{"formula": "W3SSe5", "case": "sheet", "xc": "GGA-PBEsol", "remark": "doubtful", "CBM depth below vacuum [eV]": 3.4}
{"formula": "AuBr2CuO4", "case": "nanosheet", "xc": "HSE", "CBM depth below vacuum [eV]": 5.9}
{"formula": "Mo2SeS3", "case": "sheet", "xc": "GGA-PBEsol", "CBM depth below vacuum [eV]": 4.2}
{"formula": "NbReS4", "case": "nanosheet", "xc": "r²SCAN", "CBM depth below vacuum [eV]": 4.5}